Computed values

Ga2Te4S in C2/m, #12 by SevenNet-0+D3(BJ) (machine-learned potential) (remark: doubtful: the cell and its end members may not have kept one structure) → mixing enthalpy with respect to C2/m Ga2Te5 and C2/m Ga2S5 108.7 meV per atom
Ga2Te2S3 in C2/m, #12 by DFT-LDA (remark: doubtful: the cell and its end members may not have kept one structure) → mixing enthalpy with respect to C2/m Ga2Te5 and C2/m Ga2S5 -9.017 meV per atom